Calculated properties

Compound & Space group & System & Theory & Remark & Result \\
\hline
wz-AlN containing Mg and Zr at overall cation-site fractions of 12.5% and 12.5%, with the dopants filling consecutive (0001) cation layers in turn & - & no external stress, supercell composition Al36Mg6Zr6N48, one polar domain & DFT-r2SCAN & not checked against measurements & piezoelectric stress coefficient e33 1.27 C m⁻²; piezoelectric stress coefficient e31 -0.46 C m⁻²; piezoelectric stress coefficient e15 -0.46 C m⁻²; effective piezoelectric stress coefficient e31,f of a clamped film -0.90 C m⁻² \\
gaseous Rh(C5Me5)⁻ & - & quartet, anion of: (pentamethylcyclopentadienyl)rhodium & ωB97X-D3(BJ) & - & ZPE correction 6.016 eV \\
monoclinic HfO2 & P21/c & interstitial K & DFT-HSE06 & this charge state isn't settled & nearest-neighbour K–O distance, charge state -1 2.23 angstrom \\
NiSi2 & Fm-3m, No. 225 & γ-line for a rigid shift of 1/2[1-10] on the (111) plane, interplanar spacing at the slip plane 1.58 Å, 2% biaxial tensile strain in the slip plane & PBEsol on r²SCAN geometries & not checked against measurements & γus (normal relaxation only) 1171 mJ/m² \\
gaseous BiCl2 & - & name: bismuth dichloride & ωB97X-D3(BJ) & - & Hirshfeld partial charge on bismuth 0.45 e; Hirshfeld charge on each Cl atom -0.22 e; net Hirshfeld spin population at the Bi site 0.86; Hirshfeld spin population on each Cl atom 0.07 \\
Cu & Fm-3m & cleavage through a sheet of Ti on Cu sites in the (111) plane, 4.52 Ti per nm² or 1 per 4 primitive cells of the plane, neutral cell, cut between atomic planes 2.06 Å apart & r²SCAN+rVV10 on r²SCAN geometries & not checked against measurements & relaxed cleavage energy (sum over both faces) 3.62 J m⁻² \\
initially bare Al(110), after adsorbing 13.3 Br per nm² & - & reaction 1/2 Br2(g) → Br(surface), 0.90 nm² cell & RPBE//r²SCAN+rVV10 & r2SCAN+rVV10 missed its lab check; a rebuilt layer, which a real surface needn't reach & average reaction energy from zero to this coverage -1.50 eV; mean ΔE_rxn from 8.9 nm⁻² up to this coverage -1.34 eV \\
monoclinic (P21/c) Hf0.5Zr0.5O2 with V on 6.25% of the cation sites and N on 3.12% of the anion sites & - & stress-free, one quasi-random Hf15Zr15V2O62N2 cell & r²SCAN+rVV10 & - & average low-frequency dielectric constant at constant strain 19.4; smallest principal component of the clamped static dielectric tensor 16.4; intermediate principal static dielectric constant at constant strain 20.8; highest principal static k value at fixed strain 21.0 \\
the reaction Al(CH3)3F* → Al(CH3)2F* + CH3* on Mo(111) & - & - & r²SCAN+rVV10//rev-vdW-DF2 & this method puts whole depositions too far uphill & ΔE_rxn (species adsorbed separately) -1.92 eV \\
hydroxylated (0001) surface of α-Al2O3 with a bridging OH density of 15.3 nm⁻² & - & O atom (bonded to C and Hf; accepting an H bond from O; one of 4 alike) of intact adsorbed Hf(OEt)4, adsorbed at an areal density of 0.73/nm² & r²SCAN+rVV10 & - & r(O-C) 1.41 angstrom; r(O-Hf) 1.97 angstrom; H···A distance as acceptor A in O–H···A 1.84 angstrom; height above the topmost non-hydrogen atom of the adsorbate-free surface 2.3 angstrom \\
free-standing (111) slab of nonpolar orthorhombic (Pbcn) ZrO2 with 3 cation layers & - & bare slab, Miller indices for a 5.0 × 5.6 × 5.2 Å cell & r²SCAN+rVV10 & not checked against measurements; the Pbcn crystal isn't quite a minimum; the film left that phase as it relaxed, and what it became depends on the search & mean cation Bader charge QB in cation layer 1 from the surface, averaged over the upper and lower faces 2.63 e; mean cation Bader charge QB in cation layer 2 from the surface, averaged over the upper and lower faces 2.68 e \\
SiHF adsorbed on silicon-terminated C54-TiSi2(111) after deposition of 17.6 at./nm² of silicon & - & cell cross-section 1.36 nm^2 & rev-vdW-DF2 & the surface itself rearranges; the layer rearranges into a lower form than its reference; the layer has a lower arrangement that the search missed; the search may have missed a lower arrangement of the layer & net Bader charge of the adsorbate 0.04 e; change in surface work function after adsorption 0.18 eV; highest harmonic wavenumber of the adsorbate 2121 cm-1 \\
gas-phase reaction MoOF4 + SiH3OH → MoO(OSiH3)F3 + HF & - & second reactant: a molecular model of a lone silanol, in its smallest model; surface modeled: silica & r²SCAN-D4//ωB97X-D3(BJ) & not checked against measurements & ΔrH(298 K) 3.5 kJ mol⁻¹ \\
an O vacancy with added 2 F near the interface of amorphous HfO2 on amorphous InGaZnO4 & - & 0.0 Å into the amorphous HfO2 from interface 1 & DFT-HSE06 & one site in one model; includes a wider rearrangement of the stack; a lower structure may be missing; not checked against measurements & dissociation energy into 2 separate interstitial F atoms 5.5 Å into amorphous HfO2 (positive if bound), Fermi level at the valence band maximum of amorphous InGaZnO4 -3.30 eV; interstitial-F binding energy (positive if bound) relative to 2 separate F_i 5.5 Å into amorphous HfO2, Fermi energy at the a-InGaZnO4 gap center -0.68 eV; F binding energy, positive when bound, referenced to 2 separate F_i 5.5 Å into a-HfO2, EF at the CBM of a-InGaZnO4 0.62 eV \\
gas-phase negative ion formation via e⁻ + AlF2Cl → AlFCl + F⁻ & - & - & B2GP-PLYP-D3(BJ)//ωB97X-D3(BJ) & not checked against measurements & thermodynamic threshold energy at 0 K 3.22 eV \\
Si3N4 on (111) silicon & - & Si atom (bonded to 1 H at 1.50 Å and 3 Si at 2.35 to 2.37 Å; 0.9 Å into the Si from the interface) in a stack & DFT-HSE06 & one small model of the interface & IAO partial charge on Si in the ground state 0.10 e \\
Se diffusion within the Σ5 symmetric tilt grain boundary with (210) boundary plane and [001] tilt axis in fcc Ag & - & - & DFT-PBEsol & the same calculation in r2SCAN missed its lab check; may depend on the cell's width & Q along [001] (formation + migration) 0.62 eV; Q along [1-20] (formation + migration) 0.81 eV; activation energy difference relative to bulk diffusion, along the easiest direction -0.85 eV; Qgb − Qv + E_seg (minimum over directions, E_seg < 0 for segregation) -1.35 eV \\
the aqueous reaction H2SO4 + Ta(O)(OH)2(OTa(O)(OH)2) → Ta(O)(OH)2(OS(O)2(OH)) + Ta(O)(OH)3 & - & undissociated molecules at 1 mol/L in pure water, no explicit solvent & DLPNO-CCSD(T)/CBS//B3LYP-D4 plus ωB97M-V/SMD solvation & checked against only a few measurements & change in Gibbs energy on reaction at 25 °C 8.6 kJ mol⁻¹ \\
a free-standing (001) film of 10 cation layers cut from rutile (P42/mnm) GeO2 & - & bare & one-shot HSE06 on r²SCAN+rVV10 orbitals and geometries & not checked against measurements; the k-mesh can miss a band edge & Eea relative to the bulk conduction-band edge (mean of both sides) 4.33 eV \\
an isolated pair of neutral K and Re atoms & - & lowest electronic state found, head-on collision, by centre-of-mass energy & scalar-relativistic LDA & not checked against measurements & r_min at 300 eV 0.839 angstrom; r_min at 1000 eV 0.608 angstrom; r_min at 3000 eV 0.4312 angstrom \\
SiMe2Cl2 adsorbed on bare Ru(0001) & - & coverage 0.99 per nm², intact & r²SCAN+rVV10 & at best metastable, as a reacted form is lower in r2SCAN+rVV10 & shortest adsorbate–surface Cl–Ru distance 2.62 angstrom; largest change in silicon-chlorine bond length on adsorption 0.029 angstrom; largest change in silicon-carbon bond length on adsorption -0.011 angstrom \\
reaction intermediate for Si–O bond cleavage by OH⁻ in the SiO2 cluster model Si(OSiH3)(OH)F-OSiH3 in aqueous solution & - & 3 further explicit waters, etchant at 1 mol/L, associative path; at this point: adduct & ωB97M-V/SMD//B3LYP-D4 & - & Wiberg bond index of the Si–O bond to the leaving group 0.65; IAO net charge q(Si) of the central atom 1.90 e; leaving O atom charge (IAO) -1.01 e \\
single Sn atom on freestanding monolayer h-BN with one B vacancy & - & - & r²SCAN+rVV10 & not checked against measurements; the path didn't fully converge; leaving the opening costs more & out-of-plane migration barrier through the layer from the landing site 3.82 eV \\
amorphous InGaZnO4 of low density (5.24 g/cm³) & - & O atom (bonded to 2 In and 1 Ga; 3.49 Å from the defect) at an O vacancy (charge 0; the missing O was bonded to 2 In and 1 Ga; nearest metals In at 1.7 Å, In at 1.8 Å, Ga at 2.2 Å, Ga at 2.9 Å and In at 3.4 Å) & HSE06 on r²SCAN geometries & such values missed their lab check; a learned potential made the glass & electric quadrupole coupling constant C_Q of the O-17 nucleus 5.36 MHz \\